Formula	Space group	System	Method	Remark	¹⁷⁷Hf Fermi contact hyperfine interaction [MHz]	¹⁷⁷Hf dipolar HFC A_dip (A∥ = A_iso + 2A_dip) [MHz]
monoclinic hafnia	P2_1/c, no. 14	Lu–Al complex (Lu_Hf–Al_Hf), charge -1, spin 1/2, about C1 symmetry, nucleus: Hf with 7 O at 2.03 to 2.28 Å, 3.72 Å from the atom with the most spin	r²SCAN on HSE06 geometries	this charge is never the stable one; the isotropic part lacks core polarization	-5.69	0.99